First-principles data

1. Ga1 N1, Ca on the Ga site complexed with F on the N site (CaGa–FN), charge state 0, total spin 1/2, approximate point group C1: DD-PBE0 on HSE06 geometries (remark: this charge is never the stable one) total spin population on the Ca atoms 0.08 electrons, total spin population on the F atoms 0.11 electrons, total spin population on the Ga atoms 0.48 electrons, total spin population on the N atoms 0.33 electrons